Computed values

LAK on r2SCAN geometries gives an In atom (neighbours O at 2.05, 2.11, 2.13, 2.13 and 2.64 Å; nearest metal In at 3.21 Å; 2.4 Å from the defect) at an O vacancy (charge +2; the missing O was bonded to 2 In, 1 Ga and 1 Zn; nearest metals In at 2.4 Å, In at 2.5 Å, Ga at 2.6 Å, Zn at 2.9 Å and Zn at 3.0 Å) in amorphous In-Ga-Zn-O (In:Ga:Zn = 3:2:1) (remark: such values missed their lab check, which had only other elements; a learned potential made the glass) a C_Q (e²qQ/h) of ¹¹⁵In of -255 MHz and a η (EFG) of 0.40.
HSE06 on r2SCAN geometries gives an In atom (bonded to 5 O at 2.03 to 2.21 Å) in glassy In₂O₃ (no defects, quench #7) (remark: such values missed their lab check, which had only other elements; a learned potential made the glass) a C_Q (e²qQ/h) of ¹¹⁵In of -205 MHz.
DFT-PBEsol predicts that the band of the rock of SiH2 bonded to Cl and Ge (one mode per cell) at the reacting site after the step SiH3Cl(g) → SiH2Cl* + H* (at neighbouring atoms of two dimers in one row (bare Si and bare Ge)) on clean 2×1-reconstructed Si(001) surface (supercell cross-section 2.4 nm²) (remark: the product may have lower forms) has a harmonic wavenumber of 449 1/cm.
RPBE//rev-vdW-DF2 predicts that the surface reaction SiH₂I₂* → SiH₂I* + I* over CoSi(100) (Co/Si termination) at an iPr-dad coverage of 0.6 per nm² (1.56 nm² cell, iPr-dad: 1,4-diisopropyl-1,4-diazabutadiene) (remark: the clean surface's value is doubtful; the clean surface's cell may differ in width) has a change in transition-state energy from the clean surface, with both energies relative to the gas of 0.19 eV.
DFT (r2SCAN) predicts that a substrate-free layer, 1.86 nm thick, parallel to the (110) plane of RuSi (Pm-3m) (9-atomic-layer-thick film) (remark: not checked against measurements) has a formation energy per atom relative to the parent bulk crystal at 0 K of 0.139 eV atom⁻¹ and an excess energy per unit nominal surface area at 0 K of 1.67 J m⁻².
ωB97X-D3(BJ) predicts that the TS of the ligand exchange SiHCl₃(g) + SiF₄(g) → SiHCl₂F(g) + SiClF₃(g) (on the singlet surface) has an imaginary frequency ν‡ (absolute value) of 152 1/cm and a Hirshfeld partial charge summed over the first reactant's atoms of 0.14 e.
DD-PBE0 on HSE06 geometries predicts that Mg on In's site next to P on In's site in zinc-blende InP (F-43m) (charge 0, spin 1/2, about C1 symmetry, nucleus: P with 1 P at 2.27 Å and 3 In at 2.61 to 2.68 Å, 4.0 Å from the atom with the most spin) (remark: the isotropic part lacks core polarization) has a ³¹P isotropic hyperfine interaction a_iso of 92.5 MHz and a ³¹P dipolar HFC A_dip (A∥ = A_iso + 2A_dip) of 17.4 MHz.
optB88-vdW on rev-vdW-DF2 geometries predicts that an ordered monolayer of the aminosilane C8H21NSi (O-H* + R-SiMe2(NMe2) → O-SiMe2R* + HNMe2, R = butyl) on OH-saturated 4H-SiC(0001), each outermost Si carrying one OH (remark: not checked against measurements; on the hexagonally stacked one of this polytype's two terraces; a small difference, which magnifies errors; at one density or more, the reference surface relaxed to a lower form) has a ΔE_rxn per additional molecule for a coverage change from 2.44 to 3.05 nm⁻² (exothermic if negative) of -0.7 eV.
transition-state theory on PBEsol predicts that an adsorbed Cu monomer at a type-B step (triangular microfacet) on Zr(0001) (remark: the same calculation in r2SCAN+rVV10 missed its lab check on barriers; only a scale, as the barrier is under 3 kT) has an intralayer hop rate per path on the terrace, 25 °C of 3.8e+11 s⁻¹, an intralayer hop rate per path on the terrace, 100 °C of 5.2e+11 s⁻¹, an intralayer hop rate per path on the terrace, 250 °C of 7.4e+11 s⁻¹ and an intralayer hop rate per path on the terrace, 400 °C of 9e+11 s⁻¹.
DFT-PBEsol gives the band of the antisymmetric C-H stretch of CH3 bonded to Si (6 modes per cell) at the reacting site before the step O-SiMe3* + BCl3 → O-BCl2* + SiMe3Cl (earlier: SiMe3(NMe2) binds at O-H and loses NMe2 as HNMe2) on α-cristobalite SiO2(101) with 4.9 single silanols per nm² (1.6 nm² cell) (remark: not checked against measurements) an out-of-plane IR intensity per cell of 7.8 km/mol.
r2SCAN+rVV10 on rev-vdW-DF2 geometries gives an ordered monolayer of the carboxylic acid C5H10O2 (R-COOH → RCOO* + H*, R = butyl, H* on a surface anion) on bare Cu2O(111) (4.84 molecules per nm², 3 per cell) (remark: this kind of calculation missed its lab check; such changes were mostly too negative; a non-stoichiometric surface may be more stable; not every molecule is bonded to the surface; protons moved, so the layer isn't quite the equation's product; includes a rearrangement of the surface) a coating-induced work function change Δφ from the vacuum level shift under flat-band conditions of -1.59 eV.
rev-vdW-DF2 predicts that the reaction AlHF* → AlF* + H* on Al-terminated D023-ZrAl3(110) (remark: this method missed its lab check) has an E_a from the adsorbed reactant of 0.36 eV.
ωB97M-V/C-PCM//B3LYP-D4 gives the aqueous cleavage of the Si-O bond of Si(OH)2-O in the ring Si(OH)2O(SiH2O)2 (a cluster model of strained SiO2) by HF2⁻ with NH4⁺ (3 further explicit waters, etchant at 1 mol/L, its parts already together, associative path) (remark: this method missed its lab check) an activation free energy at 25 °C (largest rise from the reactants or any earlier minimum) of 59.8 kJ mol⁻¹ and a log10 k (Eyring, per bond, k in s⁻¹, 25 °C, 1 M preassociated etchant) of 2.3.
LAK on r2SCAN geometries gives an In atom (bonded to 6 O; 3.24 Å from the defect) at interstitial H (charge -1; as H on metal; nearest metals In at 1.9 Å, In at 2.0 Å, Ga at 2.7 Å, In at 3.2 Å and In at 3.2 Å) in amorphous indium-gallium oxide (3:1 In:Ga) (remark: such values missed their lab check, which had only other elements; a learned potential made the glass; usually not the lowest form at this charge; includes a lasting rearrangement of the glass) a C_Q (e²qQ/h) of ¹¹⁵In of -93 MHz.
r2SCAN on HSE06 geometries gives the barium–tungsten complex (Ba_Hf–W_Hf) in m-HfO₂ (charge +1, spin 1/2, about C1 symmetry, nucleus: W with 7 O at 1.79 to 2.25 Å, part of the defect, 4.68 Å from the atom with the most spin) (remark: transition-metal guests' couplings missed their lab check; a lower, rearranged state exists; the isotropic part lacks core polarization; in a test radical the isotropic part was over 25% off the all-electron value) an axial hyperfine parameter b for ¹⁸³W (with A∥ = a + 2b) of 0.04 MHz.
DFT (r2SCAN) predicts that antipolar orthorhombic (Pbca) ZrO2 with Nd on 6.25% of the cation sites and compensating vacancies on 1.56% of the O sites (clamped to the polar phase's (111) plane at 0% biaxial strain, in its own lowest orientation, one quasi-random Zr30Nd2O63 cell) (remark: not checked against measurements) has a pseudocubic lattice parameter, shortest axis of 5.076 angstrom, an intermediate-length cell edge in the pseudocubic setting of 5.134 angstrom and a largest pseudocubic lattice parameter of 5.295 angstrom.
LAK ΔSCF on r2SCAN geometries predicts that an In atom (with a share of the trapped electrons; neighbours O at 2.23, 2.23, 2.25 and 2.41 Å; nearest metal In at 2.98 Å; 1.84 Å from the defect) at an O vacancy holding one H (charge -1; as H on metal; the missing O was bonded to 3 In; nearest metals In at 1.7 Å, In at 1.8 Å, In at 2.2 Å, Zn at 3.1 Å and In at 3.2 Å) in glassy InGaZnO₄ (remark: not checked against measurements; a learned potential made the glass; it may ionize in a larger cell; metals trap two of the electrons, and in HSE06 such forms are almost never as stable as charge +1; without the cell's charged background, about 0.2 eV higher per unit of positive charge) has a core-electron binding energy shift ΔCEBE of In 3d from the In mean in the defect-free film of -0.54 eV.
RPBE//rev-vdW-DF2 gives the reaction Ru(C6H6)(chd)* → Ru(cyclo[CH2CHCHCHCHCH])(C6H6)* + H* on Ru(10-15) precovered with 5.9 NH per nm² (1.69 nm² cell, chd: 1,3-cyclohexadiene) (remark: the barrier may be far too high, as the path may not begin at the reactant's lowest pose; the layer rearranges into a higher form than its reference, and a lower one may exist; the search may have missed a lower arrangement of the layer; DFT didn't follow the whole path; the clean surface's value is doubtful) a change in transition-state energy from the clean surface, with both energies relative to the gas of 2.38 eV.
harmonic transition-state theory on optB88-vdW//rev-vdW-DF2 gives the dissociation of acac* to CH₃C(O)CHC(CH₂)O* + H* on the Ni₂Al₃(10-11) surface with Al termination (acac: acetylacetonate) (remark: the same calculation in rev-vdW-DF2 missed its lab check on barriers) a log10 of the forward rate coefficient in s⁻¹ at 200 °C of 5.7, a log10 of the forward rate coefficient in s⁻¹ at 300 °C of 6.9, a log10 of the forward rate coefficient in s⁻¹ at 400 °C of 7.7 and a log10 of the backward rate constant in site⁻¹ s⁻¹ at 300 °C and unit coverages of 0.3.
DFT (r2SCAN) predicts that Cu on Al's site in GaAl3P4 (P-43m) (an ordered alloy) has a nearest-neighbour distance d_NN of Cu (neighbour: P), charge +1 of 2.32 angstrom, a copper displacement from the lattice site in the +1 charge state of 0.01 angstrom, a nearest-neighbour distance d_NN of Cu (neighbour: P), charge -1 of 2.31 angstrom, a copper displacement from the lattice site in the -1 charge state of 0.01 angstrom, a nearest-neighbour distance d_NN of Cu (neighbour: P), charge -2 of 2.29 angstrom and a copper displacement from the lattice site in the -2 charge state of 0.01 angstrom.
hybrid DFT (HSE06) predicts that Zn_Hf point defect in suspended monolayer 1T-HfS₂ has a highest thermodynamically stable charge state of 2 e and a q_min (stable charge states) of -2 e.
hybrid DFT (HSE06) predicts that gold at the gallium position in Al₇GaN₈ (Cm) (atomically ordered alloy) has a luminescence band width at 300 K for capture of a hole by the defect with charge -2 of 0.50 eV.
DFT-PBEsol predicts that randomly placed interstitial N atoms in IrAl (Pm-3m) (11.8 per 100 lattice sites, begun on the site that a learned potential chose) (remark: the interstitials may not be on their most stable site; many interstitials left their starting site) has a typical nearest-neighbor distance d(N–N) of 2.78 angstrom, a typical d_NN(N→Al) of 1.87 angstrom, a typical d_NN(N→Ir) of 2.03 angstrom, a typical nearest-neighbor distance d(Al–Al) of 2.90 angstrom, a typical d_NN(Al→Ir) of 2.50 angstrom and a typical nearest-neighbor distance d(Ir–Ir) of 2.86 angstrom.
ωB97M-V//ωB97X-D3(BJ) predicts that the metathesis reaction SiH₂ClCH₃ + SiH₄ → SiH₃Cl + SiH₃CH₃ in the gas phase (remark: not checked against measurements) has a ΔH_rxn at 298 K of 11.8 kJ mol⁻¹, a ΔG_rxn (100 °C, 1 bar) of 10.4 kJ mol⁻¹, a ΔG_rxn (200 °C, 1 bar) of 10.0 kJ mol⁻¹, a ΔG_rxn (300 °C, 1 bar) of 9.7 kJ mol⁻¹ and a ΔG_rxn (400 °C, 1 bar) of 9.3 kJ mol⁻¹.